DFT results

triclinic Zr<sub>5</sub>V<sub>2</sub>C<sub>2</sub>N<sub>5</sub> [P1], neutral N vacancy defect (Va<sub>N</sub>) (site 5 of 5), 28-atom cell by LDA (remark: doubtful: the cells may differ in a second way, such as a distortion that only some of them made, so their differences needn't come from the stated change) -> density of states within about 0.4 eV of the Fermi energy 0.394 states/eV per atom
hexagonal CaAg<sub>3</sub>Ga<sub>2</sub> [P6/mmm] by MS1 -> density of states within about 0.4 eV of the Fermi energy 0.371 states/eV per atom
monoclinic Cu<sub>9</sub>Sn<sub>2</sub>Sb [C2/m], Ag dopant on a Cu site (Ag<sub>Cu</sub>) (site 1 of 4), 1 in 36 by r²SCAN -> density of states within about 0.4 eV of the Fermi energy 0.270 states/eV per atom
A15 Nb<sub>3</sub>Te, Ga dopant on a Nb site (Ga<sub>Nb</sub>), 1 in 24 by r2SCAN+D3(BJ)-ATM -> density of states within about 0.4 eV of the Fermi energy 0.540 states/eV per atom
monoclinic Sc<sub>3</sub>Hf<sub>2</sub>N<sub>4</sub> [C2/m] by r2SCAN+SOC -> density of states within about 0.4 eV of the Fermi energy 0.330 states/eV per atom
monoclinic Hf<sub>2</sub>ZrTaS<sub>8</sub> [Cm] by OFR2 -> density of states within about 0.4 eV of the Fermi energy 0.290 states/eV per atom
orthorhombic W<sub>3</sub>GeSi<sub>5</sub> [Fmm2], neutral Ge on the W site (Ge<sub>W</sub>) (next to 3 Ge and 7 Si), 27-atom cell by r²SCAN -> density of states within about 0.4 eV of the Fermi energy 0.212 states/eV per atom
Pt3Al [Pm-3m], Si substituting for Al, 1 in 8 by r²SCAN -> density of states within about 0.4 eV of the Fermi energy 0.548 states/eV per atom